DFT results

When LaRhIn2 [Cmcm, #63] (r2SCAN-relaxed structure, a < c < b) is calculated with PBEsol + Boltzmann transport with a constant mean free path (remark: the same calculation in r2SCAN missed its lab check), the apparent carrier concentration from the magnitude of the mean Hall coefficient at 295 K is 3.86 ×10²² cm⁻³ and the Hall mobility at 295 K normalized to a 1 nm mean free path is 0.837 cm²/Vs.
When Ni3Te2 [P21/m, #11] (r2SCAN-optimized geometry with lattice parameters b < a < c) is calculated with HSE06 + Boltzmann transport with a constant mean free path (remark: the same calculation in r2SCAN missed its lab check), the apparent carrier concentration from the magnitude of the mean Hall coefficient at 295 K is 4.78 ×10²² cm⁻³ and the Hall mobility at 295 K normalized to a 1 nm mean free path is 0.780 cm²/Vs.
When La2MgCu2 [P4/mbm, #127] (r2SCAN-relaxed structure) is calculated with r²SCAN with spin–orbit coupling + Boltzmann transport with a constant mean free path (remark: the same calculation in r2SCAN missed its lab check), the apparent carrier concentration from the magnitude of the mean Hall coefficient at 295 K is 3.82 ×10²² cm⁻³ and the Hall mobility at 295 K normalized to a 1 nm mean free path is 0.978 cm²/Vs.
We ran r²SCAN with spin–orbit coupling + Boltzmann transport with a constant mean free path on Hg [R-3m, #166] (r2SCAN-relaxed structure) (remark: the same calculation in r2SCAN missed its lab check; the lattice has imaginary phonons at 295 K in one or more functionals) and found that its apparent carrier concentration from the magnitude of the mean Hall coefficient at 295 K is 7.18 ×10²² cm⁻³ and its Hall mobility at 295 K normalized to a 1 nm mean free path is 0.697 cm²/Vs.
When AlB2-type TiB2 (r2SCAN-relaxed structure) is calculated with r²SCAN + Boltzmann transport with a constant mean free path (remark: this method missed its lab check), the apparent carrier concentration from the magnitude of the mean Hall coefficient at 295 K is 0.316 ×10²² cm⁻³ and the Hall mobility at 295 K normalized to a 1 nm mean free path is 8.76 cm²/Vs.
We ran HSE06 + Boltzmann transport with a constant mean free path on IrCuB [Fdd2] (r2SCAN structure, axes c < a < b) (remark: the same calculation in r2SCAN missed its lab check) and found that its apparent carrier concentration from the magnitude of the mean Hall coefficient at 295 K is 2.71 ×10²² cm⁻³ and its Hall mobility at 295 K normalized to a 1 nm mean free path is 0.495 cm²/Vs.
When L10 CuAu [P4/mmm] (r2SCAN structure) is calculated with r²SCAN + Boltzmann transport with a constant mean free path (remark: this method missed its lab check; the lattice has imaginary phonons at 295 K in one or more functionals), the apparent carrier concentration from the magnitude of the mean Hall coefficient at 295 K is 10.9 ×10²² cm⁻³ and the Hall mobility at 295 K normalized to a 1 nm mean free path is 0.722 cm²/Vs.
We ran LAK + Boltzmann transport with a constant mean free path on CrB-type YSi (DFT-r2SCAN optimised structure, c_0 < a_0 < b_0) (remark: the same calculation in r2SCAN missed its lab check; so anisotropic that a polycrystal's value can lie far from the mean) and found that its apparent carrier concentration from the magnitude of the mean Hall coefficient at 295 K is 4.88 ×10²² cm⁻³ and its Hall mobility at 295 K normalized to a 1 nm mean free path is 0.715 cm²/Vs.
We ran HSE06 + Boltzmann transport with a constant mean free path on Hf2CoP [P21/m, #11] (r2SCAN-optimized geometry with lattice parameters b < a < c) (remark: the same calculation in r2SCAN missed its lab check) and found that its apparent carrier concentration from the magnitude of the mean Hall coefficient at 295 K is 13.2 ×10²² cm⁻³ and its Hall mobility at 295 K normalized to a 1 nm mean free path is 0.296 cm²/Vs.
We ran LAK + Boltzmann transport with a constant mean free path on Laves phase RbBi2 (r2SCAN-relaxed structure) (remark: the same calculation in r2SCAN missed its lab check; without dispersion, so weakly bound layers or chains may lie too far apart) and found that its apparent carrier concentration from the magnitude of the mean Hall coefficient at 295 K is 11.4 ×10²² cm⁻³ and its Hall mobility at 295 K normalized to a 1 nm mean free path is 0.378 cm²/Vs.
We ran HSE06 + Boltzmann transport with a constant mean free path on WNiP [P-62m] (r2SCAN structure) (remark: the same calculation in r2SCAN missed its lab check) and found that its apparent carrier concentration from the magnitude of the mean Hall coefficient at 295 K is 1.44 ×10²² cm⁻³ and its Hall mobility at 295 K normalized to a 1 nm mean free path is 2.63 cm²/Vs.
We ran r²SCAN + Boltzmann transport with a constant mean free path on hexagonal WC (r2SCAN-relaxed structure) (remark: this method missed its lab check) and found that its apparent carrier concentration from the magnitude of the mean Hall coefficient at 295 K is 0.585 ×10²² cm⁻³ and its Hall mobility at 295 K normalized to a 1 nm mean free path is 3.80 cm²/Vs.
When AgAuCd2 [Fm-3m, #225] (r2SCAN-relaxed structure) is calculated with LAK + Boltzmann transport with a constant mean free path (remark: the same calculation in r2SCAN missed its lab check; the lattice has imaginary phonons at 295 K in one or more functionals), the apparent carrier concentration from the magnitude of the mean Hall coefficient at 295 K is 11.2 ×10²² cm⁻³ and the Hall mobility at 295 K normalized to a 1 nm mean free path is 0.572 cm²/Vs.
We ran PBEsol + Boltzmann transport with a constant mean free path on LiPdIn2 [Fm-3m] (r2SCAN structure) (remark: the same calculation in r2SCAN missed its lab check) and found that its apparent carrier concentration from the magnitude of the mean Hall coefficient at 295 K is 10.4 ×10²² cm⁻³ and its Hall mobility at 295 K normalized to a 1 nm mean free path is 0.494 cm²/Vs.
When Ba2Nb5O9 [P4/mmm, #123] (r2SCAN-relaxed structure) is calculated with r²SCAN + Boltzmann transport with a constant mean free path (remark: this method missed its lab check; so anisotropic that a polycrystal's value can lie far from the mean), the apparent carrier concentration from the magnitude of the mean Hall coefficient at 295 K is 1.86 ×10²² cm⁻³ and the Hall mobility at 295 K normalized to a 1 nm mean free path is 1.11 cm²/Vs.
When Hf2Pd [Fd-3m] (r2SCAN structure) is calculated with r²SCAN with spin–orbit coupling + Boltzmann transport with a constant mean free path (remark: the same calculation in r2SCAN missed its lab check; it has a gap, or nearly one, in some functional, so may be no metal), the apparent carrier concentration from the magnitude of the mean Hall coefficient at 295 K is 1.12 ×10²² cm⁻³ and the Hall mobility at 295 K normalized to a 1 nm mean free path is 2.03 cm²/Vs.
We ran HSE06 + Boltzmann transport with a constant mean free path on B2 LuAu [Pm-3m, #221] (r2SCAN-relaxed structure) (remark: the same calculation in r2SCAN missed its lab check) and found that its apparent carrier concentration from the magnitude of the mean Hall coefficient at 295 K is 8.79 ×10²² cm⁻³ and its Hall mobility at 295 K normalized to a 1 nm mean free path is 0.659 cm²/Vs.
We ran r²SCAN + Boltzmann transport with a constant mean free path on LuCoGe2 [Cmcm, #63] (r2SCAN-relaxed structure, a < c < b) (remark: this method missed its lab check; so anisotropic that a polycrystal's value can lie far from the mean) and found that its apparent carrier concentration from the magnitude of the mean Hall coefficient at 295 K is 3.63 ×10²² cm⁻³ and its Hall mobility at 295 K normalized to a 1 nm mean free path is 1.31 cm²/Vs.
We ran r²SCAN + Boltzmann transport with a constant mean free path on Zr3Cu4Si6 [I4/mmm] (r2SCAN structure) (remark: this method missed its lab check; so anisotropic that a polycrystal's value can lie far from the mean) and found that its apparent carrier concentration from the magnitude of the mean Hall coefficient at 295 K is 1.75 ×10²² cm⁻³ and its Hall mobility at 295 K normalized to a 1 nm mean free path is 1.48 cm²/Vs.
When Au2TiAl [Fm-3m] (r2SCAN structure) is calculated with PBEsol + Boltzmann transport with a constant mean free path (remark: the same calculation in r2SCAN missed its lab check; the lattice has imaginary phonons at 295 K in one or more functionals), the apparent carrier concentration from the magnitude of the mean Hall coefficient at 295 K is 1.48 ×10²² cm⁻³ and the Hall mobility at 295 K normalized to a 1 nm mean free path is 3.42 cm²/Vs.
When Ti3Rh2In3 [P-62m, #189] (r2SCAN-relaxed structure) is calculated with r²SCAN + Boltzmann transport with a constant mean free path (remark: this method missed its lab check; so anisotropic that a polycrystal's value can lie far from the mean), the apparent carrier concentration from the magnitude of the mean Hall coefficient at 295 K is 0.634 ×10²² cm⁻³ and the Hall mobility at 295 K normalized to a 1 nm mean free path is 3.55 cm²/Vs.
When Lu4Ni13C4 [Cmmm, #65] (DFT-r2SCAN optimised structure, c_0 < a_0 < b_0) is calculated with r²SCAN + Boltzmann transport with a constant mean free path (remark: this method missed its lab check; the bands' parts of the mean Hall coefficient nearly cancel, so unequal scattering could change even its sign), the apparent carrier concentration from the magnitude of the mean Hall coefficient at 295 K is 8.62 ×10²² cm⁻³ and the Hall mobility at 295 K normalized to a 1 nm mean free path is 0.290 cm²/Vs.
When CaCu5-type LaCu5 (r2SCAN-relaxed structure) is calculated with HSE06 + Boltzmann transport with a constant mean free path (remark: the same calculation in r2SCAN missed its lab check; so anisotropic that a polycrystal's value can lie far from the mean), the apparent carrier concentration from the magnitude of the mean Hall coefficient at 295 K is 2.22 ×10²² cm⁻³ and the Hall mobility at 295 K normalized to a 1 nm mean free path is 2.78 cm²/Vs.
When Y3Cu4Ge4 [Immm] (r2SCAN structure, axes a < b < c) is calculated with r²SCAN + Boltzmann transport with a constant mean free path (remark: this method missed its lab check; so anisotropic that a polycrystal's value can lie far from the mean), the apparent carrier concentration from the magnitude of the mean Hall coefficient at 295 K is 0.727 ×10²² cm⁻³ and the Hall mobility at 295 K normalized to a 1 nm mean free path is 2.82 cm²/Vs.
When Heusler Au2ZrIn (r2SCAN-relaxed structure) is calculated with HSE06 + Boltzmann transport with a constant mean free path (remark: the same calculation in r2SCAN missed its lab check), the apparent carrier concentration from the magnitude of the mean Hall coefficient at 295 K is 1.46 ×10²² cm⁻³ and the Hall mobility at 295 K normalized to a 1 nm mean free path is 2.95 cm²/Vs.
We ran r²SCAN + Boltzmann transport with a constant mean free path on SrAu2Si2 [I4/mmm, #139] (r2SCAN-relaxed structure) (remark: this method missed its lab check; the bands' parts of the mean Hall coefficient nearly cancel, so unequal scattering could change even its sign) and found that its apparent carrier concentration from the magnitude of the mean Hall coefficient at 295 K is 38.6 ×10²² cm⁻³ and its Hall mobility at 295 K normalized to a 1 nm mean free path is 0.114 cm²/Vs.
We ran HSE06 + Boltzmann transport with a constant mean free path on Li2Ga [Cmcm, #63] (DFT-r2SCAN optimised structure, c_0 < a_0 < b_0) (remark: the same calculation in r2SCAN missed its lab check) and found that its apparent carrier concentration from the magnitude of the mean Hall coefficient at 295 K is 4.72 ×10²² cm⁻³ and its Hall mobility at 295 K normalized to a 1 nm mean free path is 0.835 cm²/Vs.
When BaAu2 [P6/mmm, #191] (r2SCAN-relaxed structure) is calculated with HSE06 + Boltzmann transport with a constant mean free path (remark: the same calculation in r2SCAN missed its lab check), the apparent carrier concentration from the magnitude of the mean Hall coefficient at 295 K is 0.872 ×10²² cm⁻³ and the Hall mobility at 295 K normalized to a 1 nm mean free path is 3.02 cm²/Vs.
We ran LAK + Boltzmann transport with a constant mean free path on YNi4B [P6/mmm, #191] (r2SCAN-relaxed structure) (remark: the same calculation in r2SCAN missed its lab check; so anisotropic that a polycrystal's value can lie far from the mean) and found that its apparent carrier concentration from the magnitude of the mean Hall coefficient at 295 K is 27.1 ×10²² cm⁻³ and its Hall mobility at 295 K normalized to a 1 nm mean free path is 0.146 cm²/Vs.
We ran LAK + Boltzmann transport with a constant mean free path on Mg3Pt [P63/mmc, #194] (r2SCAN-relaxed structure) (remark: the same calculation in r2SCAN missed its lab check) and found that its apparent carrier concentration from the magnitude of the mean Hall coefficient at 295 K is 35.8 ×10²² cm⁻³ and its Hall mobility at 295 K normalized to a 1 nm mean free path is 0.158 cm²/Vs.
We ran HSE06 + Boltzmann transport with a constant mean free path on L12 Al3Zr (r2SCAN-relaxed structure) (remark: the same calculation in r2SCAN missed its lab check) and found that its apparent carrier concentration from the magnitude of the mean Hall coefficient at 295 K is 2.54 ×10²² cm⁻³ and its Hall mobility at 295 K normalized to a 1 nm mean free path is 2.50 cm²/Vs.
We ran PBEsol + Boltzmann transport with a constant mean free path on Zr5Sn4 [P63/mcm, #193] (r2SCAN-relaxed structure) (remark: the same calculation in r2SCAN missed its lab check; so anisotropic that a polycrystal's value can lie far from the mean) and found that its apparent carrier concentration from the magnitude of the mean Hall coefficient at 295 K is 1.71 ×10²² cm⁻³ and its Hall mobility at 295 K normalized to a 1 nm mean free path is 1.53 cm²/Vs.